Computed values

Task: estimate the RPBE result for a Ge dangling bond backed by two Si and one Ge near the interface of SiO2 on relaxed Si0.75Ge0.25(001) (1.4 Å into the Si0.75Ge0.25 from interface 1, total charge 0, reaction: Ge• + H2 → Ge-H + H) (remark: one path at one site in one model; the same calculation in HSE06 missed its lab check).
Answer: reaction energy at infinite separation of reactants and products 1.81 eV

Task: estimate the RPBE//r²SCAN+rVV10 result for the reaction Ge-H* + InMe3 → Ge-InMe2* + CH4 (ligand exchange on a hydrogen-ended surface) on Ge(111):H with one H bonded to each outermost Ge (1.25 nm² cell) (remark: not checked against measurements).
Answer: barrier height referenced to the adsorbed state 1.10 eV, ΔE‡ measured from the infinitely separated reactants 1.27 eV, reverse activation energy from the adsorbed products 2.20 eV and effective energy barrier including the desorption step (largest climb from any state to any later state) 1.27 eV

Task: estimate the HSE06 result for Si-site Co in zircon (ZrSiO4) (remark: this charge state isn't settled).
Answer: nearest-neighbour Co–O distance, charge state +3 1.74 Å, displacement of Co from the lattice site in charge state +3 1.70 Å, nearest-neighbour Co–O distance, charge state 0 1.74 Å, displacement of Co from the lattice site in charge state 0 0.00 Å, nearest-neighbour Co–O distance, charge state -1 1.80 Å and displacement of Co from the lattice site in charge state -1 0.00 Å

Task: estimate the BEEF-vdW on rev-vdW-DF2 geometries result for an ordered monolayer of the carboxylic acid C9H18O2 (R-COOH → RCOO* + H*, R = octyl, H* on a surface anion) on bare rutile GeO2(110) (remark: not checked against measurements; sensitive to the slab's thickness; a small difference, which magnifies errors).
Answer: energy change per molecule added on taking the packing density from 2.80 to 3.74 per nm² (negative if energy is released) -2.0 eV

Q: What does HSE06 give for interstitial H near the interface of Al2SiO5 on GaN(0001) (5.0 Å into the amorphous Al2SiO5 from interface 1, the Ga face, (0001), of GaN against Al2SiO5, bonded to 1 O at charge +1, bonded to 1 Si at charge -1) (remark: one site in one model; a metastable level; the H stays a proton, with its electrons on the stack's own atoms; this method missed its lab check)?
A: The 0/-1 trap level above the GaN valence band edge is 1.15 eV, the distance below the GaN CBM of the Fermi level at which charge states 0 and -1 have equal formation energy is 2.06 eV, the defect level (0/-1) above EV of a-Al2SiO5 is 2.01 eV and the (0/-1) charge transition level below the CBM of amorphous Al2SiO5 is 3.71 eV.

Q: What does LAK on r²SCAN geometries give for an O atom (bonded to 1 In, 1 Ga and 2 Zn; 2.90 Å from the defect) at two interstitial H from a split H2 (charge 0; as one H on metal and a hydroxyl; the metals nearest to either H are Zn at 1.7 Å, Zn at 1.8 Å, Ga at 2.3 Å, Zn at 2.5 Å and In at 2.7 Å) in amorphous 1:3:6 indium-gallium-zinc oxide (remark: such values missed their lab check; a learned potential made the glass)?
A: The ¹⁷O quadrupole coupling constant (C_Q) is -2.48 MHz.

Task: estimate the PBEsol on r²SCAN geometries result for manganese impurity atoms dissolved in hafnium metal (Hf) (P63/mmc, hexagonal) (remark: the same calculation in r2SCAN missed its lab check).
Answer: equilibrium interstitial diffusion activation energy Q, measured from its lowest-energy site 1.09 eV

Q: What does r²SCAN+rVV10 give for polar orthorhombic (Pca21) HfO2 with La on 6.25% of the cation sites and Ta on 6.25% of the cation sites ((001) film at -2% biaxial strain, one quasi-random Hf28La2Ta2O64 cell, uniform polarization reversal through the tetragonal structure)?
A: The mean anion displacement between the two polarization states, relative to the cations is 0.584 Å and the path-averaged Z* per anion is -2.03 e.

Task: estimate the r²SCAN molecular dynamics result for one impact of a neutral 50 eV Kr atom on (2×1)-reconstructed Si0.5Ge0.5(100) surface with every dimer atom capped by a single Cl (incident along the normal, on a line that passes 0.53 Å from Cl 2.0 Å above the top and 1.22 Å from Ge at the top, slab at 0 K, depths below the host's highest atom, negative above it) (remark: one trajectory, not a mean).
Answer: lattice kinetic energy of the slab at time 35.6 fs 16.16 eV, lattice kinetic energy of the slab at time 48.1 fs 32.95 eV, lattice kinetic energy of the slab at time 110 fs 19.71 eV, lattice kinetic energy of the slab at time 201.1 fs 8.76 eV, lattice kinetic energy of the slab at time 297.1 fs 12.02 eV and lattice kinetic energy of the slab at time 417.1 fs 8.62 eV

Task: estimate the HSE06 ΔSCF on r²SCAN+rVV10 geometries result for a Cl atom (bonded to Si; one of 2 alike) of intact adsorbed SiHCl3 on amorphous Al2O3 with 7.2 F atoms/nm² (coverage 0.90 per nm²) (remark: not checked against measurements; one small patch, and a learned potential made the glass; the surface is metastable, as it has a lower form; at best metastable, as a reacted form is lower).
Answer: ΔBE(Cl 2p3/2) vs. Cl bonded to Si in SiHCl3(g) -0.04 eV

Q: What does r²SCAN with a full core hole give for an O atom (of a hydroxyl; neighbours Ga at 2.11 Å (which has 6 O), In at 2.27 Å (6 O), In at 2.57 Å (6 O); H at 0.974 Å; 0.97 Å from the defect) at interstitial H (charge +1; as a hydroxyl; nearest metals Ga at 2.4 Å, In at 2.6 Å, In at 2.7 Å, In at 2.8 Å and In at 3.1 Å) in non-crystalline In-Ga oxide of metal composition In:Ga = 3:1 (1 eV broadening, energy scale calibrated to ZnO's measured peak) (remark: not checked against measurements; a learned potential made the glass)?
A: The maximum cross-section σ_max of the 1st of 3 O K-edge absorption peaks is 1.37 Mb, the O K-edge absorption cross section at the 2nd of 3 peaks is 0.81 Mb and the σ_abs at the 3rd of 3 O K-edge peaks is 0.46 Mb.

Q: What does HSE06 (partly with r²SCAN force constants) + T-matrix and Boltzmann transport give for substitutional Ir in carbon (C) (Fd-3m, cubic) (charge -1, no free-carrier scattering, 1e20 defects/cm³) (remark: the same calculation in r2SCAN missed its lab check on dopants that give free carriers; from a small supercell, whose images affect the defect strongly; the force constants are rough)?
A: The average phonon-defect scattering rate at 4 THz is 120 ns⁻¹, the average phonon-defect scattering rate at 6 THz is 220 ns⁻¹, the average phonon-defect scattering rate at 8 THz is 79 ns⁻¹, the average phonon-defect scattering rate at 12 THz is 110 ns⁻¹, the average phonon-defect scattering rate at 16 THz is 160 ns⁻¹ and the average phonon-defect scattering rate at 24 THz is 130 ns⁻¹.